Calculated properties

the gas-phase dissociative electron attachment e⁻ + SiF(NMe2) → Si(NMe2) + F⁻ was studied in B2GP-PLYP-D3(BJ)//ωB97X-D3(BJ) (remark: not checked against measurements), where its thermochemical threshold energy at 0 K equals 2.92 eV.
the oxidation of SiH2(OH)–Ge(GeH3)3 (SiGe model cluster) at the Si–Ge bond by CH3COOOH(aq) (explicit solvation by 3 extra waters, 1 molar etchant, oxidation in more than one elementary step) was studied in ωB97M-V/SMD//B3LYP-D4 (remark: this method missed its lab check), where its electronic energy of the reactant complex relative to the separated reactants equals -48.3 kJ/mol, its electronic energy of the first transition state relative to the separated reactants (Si-O forms and H transfer) equals -6.1 kJ/mol, its electronic energy of the first intermediate relative to the separated reactants (adduct) equals -10.1 kJ/mol, its electronic energy of the second transition state relative to the separated reactants (2 H transfers) equals -9.2 kJ/mol, its electronic energy of the second intermediate relative to the separated reactants (adduct) equals -41.1 kJ/mol and its electronic energy of the third transition state relative to the separated reactants (Si-O forms, Ge-O forms, Si-Ge breaks and O-O breaks) equals 5.7 kJ/mol.
Within RPBE on rescaled r²SCAN geometries, a free-standing 1.71 nm thick (0001) film of Ru (space group P63/mmc) (8 atomic layers, 300 K, current along [1-100]) (remark: not checked against measurements) is found to have a ballistic conductance per width (Fermi level shifted by -0.2 eV) of 33.8 G₀/nm, a ballistic conductance per width (Fermi level shifted by -0.1 eV) of 33.4 G₀/nm, a ballistic conductance per width (Fermi level shifted by +0.1 eV) of 33.0 G₀/nm and a ballistic conductance per width (Fermi level shifted by +0.2 eV) of 34.4 G₀/nm.
Within r²SCAN+rVV10, the reaction SiCl3* + H* → SiCl2* + HCl(g) (elimination from an adsorbed fragment; the group's Cl leaves with the other site's H) at neighbouring atoms of two dimers in one row (Si-SiCl3 and Si-H) on otherwise H-passivated Si(001)-2×1 surface (2.36 nm² supercell) (remark: not checked against measurements; a lower path may exist; the path's product lies well above the lowest) is found to have a reverse barrier (from the adsorbed products) of 0.07 eV and an overall barrier (largest rise from any state to a later one, desorption included) of 3.47 eV.
palladium interstitial in amorphous Ru50Ta50 (seeded in the largest open-volume sites and relaxed, site-averaged) was studied in PBEsol on r²SCAN geometries (remark: the same calculation in r2SCAN missed its lab check; a learned potential made the glass; other atoms move most in some hops; single hops understate the barrier to diffusion), where its barrier of the easiest single hop equals 1.02 eV.
Within HSE06 on r²SCAN+rVV10 geometries, polar orthorhombic (Pca21) ZrO2 with Y on 6.25% of the cation sites and compensating vacancies on 1.56% of the O sites ((001) film at -3% biaxial strain, one quasi-random Zr30Y2O63 cell) (remark: not checked against measurements) is found to have a calculated band gap (counting any defect levels) of 4.8 eV.
surface decomposition of SiH2I2* to SiHI2* + H* on the Si termination of tetragonal-phase WSi2(112) was studied in RPBE//rev-vdW-DF2, where its energy of the transition state relative to the gas-phase reactant equals 0.46 eV.
Within ωB97M-V/SMD//B3LYP-D4, Ge-H scission by OH⁻ (aq., Ge(SiH3)F2-H cluster for SiGe) (3 extra explicit H2O, [etchant] = 1 M, associative pathway) (remark: this method missed its lab check; rough, as its top isn't a saddle; ωB97M-V's barriers for Ge and SiGe are far above those from measured etch rates) is found to have a gas-phase electronic part of the Gibbs energy barrier at 25 °C of 161.8 kJ/mol, a continuum solvation part of the Gibbs energy barrier at 25 °C of -16.6 kJ/mol, a zero-point part of the Gibbs energy barrier at 25 °C of -14.7 kJ/mol, a thermal enthalpy part of the Gibbs energy barrier at 25 °C of -2.6 kJ/mol and an entropic (-TΔS) part of the Gibbs energy barrier at 25 °C of 2.7 kJ/mol.
Within harmonic transition-state theory on r²SCAN+rVV10//rev-vdW-DF2, the decomposition of adsorbed MoOBr2 to adsorbed MoOBr and adsorbed Br on the silicon-terminated (10-11) face of hexagonal MoSi2 (remark: the same calculation in rev-vdW-DF2 missed its lab check on barriers) is found to have a log10 of the forward rate constant in s⁻¹ (200 °C) of 5.6, a log10 of the forward rate constant in s⁻¹ (300 °C) of 6.7 and a log10 of the forward rate constant in s⁻¹ (400 °C) of 7.6.
Within PBEsol on rescaled r²SCAN geometries, a suspended (010)-oriented film, 1.09 nm in thickness, of TiSi (space group #62) (6-atomic-layer-thick film) (remark: this method missed its lab check on elements' work functions) is found to have a work function of 4.01 eV.
Within r2SCAN, a suspended (110)-oriented film, 0.67 nm in thickness, of W (space group #229) (3 atomic planes, ordered array of 7 N adatoms per nm² on the upper surface) (remark: not checked against measurements) is found to have an adsorption energy per N atom (against ½ N2, negative if bound, without zero-point energy) of -1.81 eV.
the reaction N2* → 2 N* on Mo(110) precovered with 12.5 NH per nm² (1.12 nm² cell) was studied in rev-vdW-DF2 (remark: the layer rearranges into a higher form than its reference, and a lower one may exist), where its N-N distance in the transition state (breaking bond) equals 1.77 Å, its magnitude of the transition state's imaginary frequency (rigid slab) equals 583 cm-1, its net Bader charge on the adsorbate in the transition state equals -1.87 e and its zero-point correction to the forward barrier equals -0.06 eV.
The reaction O-H* + MoOF4 → O-MoOF3* + HF on TiN(111), with a full layer of O in the places of the next N, and H on one O in three (0.93 nm² cell) was studied in r²SCAN+rVV10, where its length of the new Mo-O bond in the product equals 2.12 Å.
Pd on Ru's site in RuAl (space group Pm-3m) was studied in RPBE + defect scattering theory (remark: not checked against measurements), where its residual resistivity in the dilute limit equals 2.05 μΩ cm per at.%.
gaseous Mo(SiH3)F5⁻ (doublet, anion of: pentafluoro(silyl)molybdenum) was studied in ωB97X-D3(BJ), where its largest F-Mo-Si angle equals 146 degrees.
Within HSE06 on r²SCAN+rVV10 geometries, a 0°-aligned SnSe2 bilayer with AbC-BcA stacking order (anion positions in capital letters, lowest atomic plane first) (remark: not checked against measurements) is found to have a valence band maximum relative to the vacuum above (at 0.29 of the way from Γ to M) of -6.503 eV, a share of the valence band maximum on layer 1 from the bottom of 50 %, a share of the valence band maximum on layer 2 from the bottom of 50 %, a conduction band minimum relative to the vacuum above (at M) of -5.291 eV, a share of the conduction band minimum on layer 1 from the bottom of 50 % and a share of the conduction band minimum on layer 2 from the bottom of 50 %.
Within r2SCAN, an O atom (bonded to 2 In and 1 Ga at 1.82 to 2.32 Å) in amorphous phase of InGaZnO4 (270 K/ps quench) (defect-free, melt-quenched sample 6) (remark: such values missed their lab check; a learned potential made the glass; the sign means little, as η is near 1) is found to have a quadrupole coupling C_Q of ¹⁷O of -4.88 MHz and a field-gradient asymmetry η of 0.91.
A bismuth atom occupying an aluminum lattice site in alpha-Al₂O₃ (space group R3̄c, no. 167) (charge 0, atom: Bi with 6 O at 2.14 to 2.34 Å, part of the defect) was studied in r²SCAN ΔSCF (remark: such values missed their lab check, which had only other elements; the frozen core may make Bi's shifts too large), where its core-level Bi 4f binding-energy shift (relative to Bi on Al's site at charge +2) equals -2.38 eV, its initial-state part of the Bi 4f shift (relative to Bi on Al's site at charge +2) equals -2.66 eV and its final-state (screening) part of the Bi 4f shift (relative to Bi on Al's site at charge +2) equals 0.28 eV.
a substrate-free Hf0.5Zr0.5O2 film with a thickness of 8 cation layers, cut parallel to the (101) plane of the polar Pca21 crystal (polar axis c, Hf and Zr in alternate planes, at -1.5% biaxial strain, with 1 × (OH⁻ added on the positive face and H⁺ added on the negative face) per 36 Å² cell) was studied in LDA on r²SCAN+rVV10 geometries (remark: not checked against measurements), where its surface energy (mean of both faces, relative to the equally strained crystal and free H2O at 0 K) equals 1.3 J/m², its energy relative to the bulk monoclinic (P21/c) phase without strain and free H2O at 0 K equals 402.7 meV per cation and its energy of the equally strained crystal that it was cut from relative to the bulk monoclinic (P21/c) phase without strain equals 41.4 meV per cation.
wurtzite-structure Al0.75Sc0.25N containing 8.33 at.% zinc and 8.33 at.% hafnium relative to total cations (σ = 0, single SQS configuration, Al28Sc12Hf4Zn4N48) was studied in HSE06, where its static permittivity perpendicular to c (at fixed strain) equals 9.61 and its static permittivity along c (at fixed strain) equals 13.77.
Within DD-RSH-CAM, the Nb_C defect in 4H-SiC (at the 2a Wyckoff position with 4 Si nearest neighbours, average distance 1.89 Å) is found to have an emission width at 300 K (electron capture at charge +2) of 0.37 eV.
the reaction CH3CH2CH2CH2* → CH3CH2CH2CH* + H* on Rh(111) was studied in rev-vdW-DF2 (remark: not checked against measurements), where its reaction energy (each species adsorbed separately) equals -0.30 eV.
Within B3LYP-D4/C-PCM with 12 explicit outer waters, aqueous [In(C3H4N2)(H2O)5]³⁺ (octahedral, singlet, ligand bound by 1 ring N, protonated at ring N; ligand, in any protonation state: pyrazole) is found to have a mean bond length from In to the ligand's ring N of 2.212 Å, a mean bond length from In to water of 2.207 Å, a number of hydrogen bonds donated to the outer waters of 10 and a number of hydrogen bonds accepted from the outer waters of 3.
Within r²SCAN on HSE06 geometries, V_O-H_i in monoclinic ZrO2 (-2 charge state, spin-1/2, at the O site with 4 Zr neighbors at an average distance of 2.21 Å, near-C1 symmetry) is found to have a net spin on all the H atoms of 0.01 electrons, a net spin on all the O atoms of 0.26 electrons and a net spin on all the Zr atoms of 0.72 electrons.